Computed values

At the r2SCAN+rVV10 level, the reaction N (adatom) + Sb (top layer) → N (top layer) + Sb (adatom) (incorporation of an adatom) on clean GaSb(110) (1.58 nm² cell) shows a Bader charge on the N atom in the adatom position of -1.50 e.